Computed values

transition-state theory on HSE06-D3(BJ)//r2SCAN+rVV10 predicts that the reaction O-H* + HfCp(NMe2)3 → O-Hf(C5H5)(NMe2)2* + HNMe2 (HfCp(NMe2)3 = (cyclopentadienyl)tris(dimethylamido)hafnium) at a full inhibitor layer of 1,2,4-triazole (bound by triazole + OH* → C2H2N3* + H2O; 4.2 per nm²), less one molecule per cell, on non-crystalline HfO2 with 6.7 surface OH groups per square nanometer (1.19 nm² cell, gas at 10 Pa) (remark: not checked against measurements; a surface atom is drawn up, over an unknown barrier; from a constrained structure, not a true saddle; one patch of a glass that a learned potential made; the top may be a constrained point on the way into the layer; with estimated vibrations) has a log₁₀ of the net reaction rate per surface site (s⁻¹) at 150 °C, side reactions ignored of -9.9, a log₁₀ of the net reaction rate per surface site (s⁻¹) at 250 °C, side reactions ignored of -9.2 and a log₁₀ of the net reaction rate per surface site (s⁻¹) at 350 °C, side reactions ignored of -8.7.

transition-state theory on rev-vdW-DF2//r2SCAN+rVV10 predicts that HfCl4 adsorbed on a full inhibitor layer of benzoic acid (bound by PhCOOH + OH* → C7H5O2* + H2O; 3.4 per nm²) on non-crystalline SiO2 with 4.1 surface OH groups per square nanometer (1.45 nm² cell) (remark: not checked against measurements; one patch of a glass that a learned potential made; the slab has a lower form; with estimated vibrations) has an Arrhenius desorption activation energy of the intact molecule at 250 °C of 0.78 eV, a log10 k_des (k_des in s⁻¹) for desorption of the intact molecule at 150 °C of 8.7, a log10 k_des (k_des in s⁻¹) for desorption of the intact molecule at 250 °C of 10.5 and a log10 k_des (k_des in s⁻¹) for desorption of the intact molecule at 350 °C of 11.7.

r2SCAN+rVV10 predicts that the reaction [C6H5N]H* + SiH2(NEt2)2 → [C6H5N]SiH2(NEt2)* + HNEt2 (SiH2(NEt2)2 = bis(diethylamino)silane) at a full inhibitor layer of aniline (bound by aniline → C6H6N* + ½ H2; 2.7 per nm²) on clean tungsten (110) surface (1.48 nm² cell) (remark: an unconfirmed saddle) has a net Bader charge of the reacting H atom at the TS of 0.46 e and a net Bader charge of the reacting Si atom at the TS of 2.98 e.

r2SCAN+rVV10 gives the reaction Ru(CO)3(dmbd·H)* + H2 → RuH(CO)3(dmbd·H)* + H* (with that H on an atom that held the fragment) on TiN(111), with a full layer of O in the places of the next N, and H on one O in three, carrying the product of O-H* + Ru(dmbd)(CO)3 → O-Ru(CO)3(dmbd·H)* (0.93 nm² cell) (remark: not checked against measurements; includes a rearrangement of the surface) a ΔE‡ (from the adsorbed state) of 0.26 eV.

transition-state theory on r2SCAN+rVV10 gives the reaction Ru(acac)3 → C15H20O6Ru* + H* (by C-H scission; Ru(acac)3 = tris(acetylacetonato)ruthenium) on bare Ru(0001) (1.57 nm² cell, gas at 10 Pa) (remark: this method missed its lab check on sticking probabilities; crowded by its periodic images; the adsorbed molecule has a nearly broken bond) an Arrhenius activation energy of the reaction from the adsorbed state at 250 °C of 1.15 eV, a lg(A/s⁻¹) for the forward reaction of the adsorbed reactant, T = 250 °C of 12.4 and a common logarithm of the forward reaction rate coefficient (per second, from the adsorbed state) at 250 °C of 1.3.

rev-vdW-DF2//r2SCAN+rVV10 gives the reaction Ru(chd)(CO)3 → Ru(CO)3* + chd* (Ru(chd)(CO)3 = tricarbonyl(1,3-cyclohexadiene)ruthenium) at a full inhibitor layer of 3-hexyne (bound by hexyne → C6H9* + ½ H2; 2.7 per nm²), less one molecule per cell, on clean copper (111) surface (1.48 nm² cell) (remark: not checked against measurements; the inhibitors move aside, over an unknown barrier; the top may be a constrained point on the way into the layer) a transition-state energy relative to the separated reactants of -0.16 eV and a transition-state energy difference between the inhibited and uninhibited surfaces (inhibited − uninhibited, each at its best site) of 0.36 eV.